Computed values

According to DFT (LDA), ordered Ta0.75Nb0.25Ru (space group Imm2) (remark: doubtful: it includes the strain energy of another functional's geometry) has an E_f of -0.26 eV/atom. At the AM05+SOC level, Al2HfZn (space group I4/mmm) (remark: doubtful: it includes the strain energy of another functional's geometry) shows an E_f of -0.23 eV/atom. At the DFT (LDA) level, PtCo3 (space group Pm-3m) shows an E_f of -0.02 eV/atom. At the DFT (r2SCAN) level, IIn3O4 (space group P4/mmm) shows an E_f of -1.35 eV/atom. According to DFT (LDA), Cd2Si2Sr (space group I4/mmm) has an E_f of -0.31 eV/atom. According to DFT (LDA), Cl4Cu2KTl (space group I222) has an E_f of -1.05 eV/atom. At the DFT (PBEsol) level, CuPdW (space group Cmcm) shows an E_f of 0.16 eV/atom. At the DFT (r2SCAN) level, Ba5Sb4 (space group Cmce) shows an E_f of -1.31 eV/atom.